crystal & symmetry & case & method & result \\
\hline
orthorhombic ZrHf$_3$O$_8$ & Cmmm & under +1.8% shear between [001] and [100] & PBE & hole effective mass (harmonic mean over directions) 2.099 m_e; energy difference ΔE with respect to the unstrained lattice 1.320 meV/atom; shear component of the stress tensor 1.829 GPa \\
monoclinic GeSi$_3$O$_8$ & C2 & -2.25% (001) biaxial strain, out-of-plane dimension fixed & PBE & hole effective mass (harmonic mean over directions) 2.507 m_e; energy difference ΔE with respect to the unstrained lattice 3.538 meV/atom; mean in-plane stress σ$_∥$ (positive = tensile) -1.318 GPa \\